First-principles data

compound	case	theory	remark	bulk energy of the parent phase with respect to monoclinic P21/c bulk [meV per cation]
a free-standing (100) film of 8 cation layers cut from tetragonal (P42/nmc) HfO2	indexed on a 3.6 × 3.6 × 5.2 Å cell, with 5 H2O taken up on each face per 37 Å² cell	r²SCAN+rVV10	not checked against measurements	127.8
a free-standing (100) film of 8 cation layers cut from non-polar orthorhombic (Pbcn) ZrO2	indexed on a 5.0 × 5.6 × 5.2 Å cell, bare	r²SCAN+rVV10	not checked against measurements	142.5
vacuum-separated Hf0.5Zr0.5O2 (112) slab containing 7 cation planes and constructed from the tetragonal structure (space group P42/nmc)	indexed with a = 3.6 Å, b = 3.6 Å, c = 5.2 Å, alternating Hf/Zr layers, no adsorbates	PBEsol on r²SCAN+rVV10 geometries	not checked against measurements	106.6